Calculated properties

Within r2SCAN+rVV10, triclinic C17H13N3O6 in P-1 is found to have an E_f of -0.07 eV/atom.
Within DFT-r2SCAN, Ba2Au4ZnSn3 in P-4m2 is found to have an E_f of -0.62 eV/atom.
C20H11Br2NO2 in P-1 was studied in r2SCAN+rVV10, where its E_f equals -0.03 eV/atom.
Within DFT-r2SCAN, hexagonal Ba2Pt7Ga12 in P-6 is found to have an E_f of -0.72 eV/atom.
tetragonal Ag2HgO4 in I41/a was studied in DFT-r2SCAN, where its E_f equals -0.17 eV/atom.
Within DFT-r2SCAN, orthorhombic Y2GeSi in Pmc21 is found to have an E_f of -0.93 eV/atom.
cubic TiRhPdIn in F-43m was studied in DFT-r2SCAN, where its E_f equals -0.65 eV/atom.
orthorhombic Li2Sr6Cd in Fmmm was studied in DFT-r2SCAN, where its E_f equals -0.07 eV/atom.
Within r2SCAN+U, monoclinic LaCoAsO6 in C2 is found to have an E_f of -2.05 eV/atom.
Within r2SCAN+rVV10, triclinic C16H16CuN4O8 in P-1 is found to have an E_f of -0.39 eV/atom.
trigonal LaZn2As2 in P-3m1 was studied in DFT-r2SCAN, where its E_f equals -0.81 eV/atom.
Within r2SCAN+rVV10, hexagonal Nb2Te3Se in P-6m2 is found to have an E_f of -0.64 eV/atom.
Within r2SCAN+rVV10, monoclinic C13H22O in P21 is found to have an E_f of -0.19 eV/atom.
tetragonal La2MnIr4P3 in P-4m2 was studied in DFT-r2SCAN, where its E_f equals -1.02 eV/atom.
Within DFT-r2SCAN, Heusler ScPd2Ga is found to have an E_f of -0.88 eV/atom.
Within DFT-r2SCAN, Sc4CBiSb in Cmcm is found to have an E_f of -0.91 eV/atom.